Simulation summary

Formula, Symmetry, Theory, net magnetization [μ_B/atom]
Li8Ga3, R-3m, r²SCAN, 0.00
GaSbO4 (gallium antimonate), P2_1/c, r²SCAN, 0.00